PBE0-D3(BJ) on r2SCAN+rVV10 geometries gives the reaction Si-H + HBr → Si-Br + H2 of one molecule with one Si-H bond in amorphous SiC:H dielectric whose H atomic fraction is 42% (represented by Si40C44H60) (at one 1.48 Å bond picked as typical, with the attacked Si bonded to 1 H, 1 C and 2 Si, and the leaving H to 1 Si) (remark: barely checked against measurements; the glass is a bond-switching model; other bonds change too; probably about 0.2 eV too low, to judge by coupled cluster on molecules; the highest of 2 saddles; the molecule is no longer intact at the start; a higher saddle may lie on the way) an energy barrier relative to the most stable pre-reaction complex at the bond of 1.94 eV.
HSE06-D3(BJ)//r2SCAN+rVV10 gives the ligand transfer F* + GaCl3 → Cl* + GaFCl2, which hands Cl to a top Mg atom (originally bonded to 5 F) on (110) surface of MgF2 (1.58 nm² cell) (remark: r2SCAN+rVV10 missed its lab check on barriers; no saddle was found; the ligand ends on another atom) an activation energy from the adsorbed state of 2.42 eV.
RPBE//r2SCAN+rVV10 predicts that the etch step (*Ge)2(*GeH)Ge(SH) + HBr(g) → (*Ge)2GeBr(SH) + *GeH2 (HBr breaking the Ge-Ge dimer bond) on Ge(100)-(2×1):H,SH in which every dimer carries one SH and one H and every SH sits on the same side of the row (at a site where one Ge atom starts bonded to S at 2.26, Ge at 2.45, Ge at 2.46, Ge at 2.50 Å, 1.28 nm² cell) (remark: r2SCAN+rVV10 missed its lab check on barriers; a lower path may exist) has an activation energy from the adsorbed state of 1.45 eV, a transition-state energy relative to the separated reactants of 1.45 eV and an E_a,rev of 0.74 eV.
r2SCAN+rVV10 predicts that the reaction AlMe3 → AlMe2* + Me* (dissociative adsorption) on bare β-Si3N4(0001) (1.50 nm² cell) (remark: this method missed its lab check on barriers; no saddle was found; the barrier from the intact adsorbed state is unknown) has an activation energy measured from the first image of the path of 0.00 eV.